At the r2SCAN+rVV10 level, SiHCl3 adsorbed on the bare (111) facet of Ni (undissociated, 1.20 molecules/nm²) (remark: this method missed its lab check; at best metastable, as a reacted form is lower in r2SCAN+rVV10) shows an E_ads (negative for stable adsorption) of -0.56 eV. According to HSE06 at r2SCAN's lattice, a C substitutional on O complexed with a Ta substitutional on Hf in HZO (HfZrO4) [#7] (polar ortho. phase, Hf and Zr (001) planes stacked alternately, O site of coordination number 4, net charge -1, C1 defect symmetry) has a C–Ta bond length at the defect of 1.935 Å.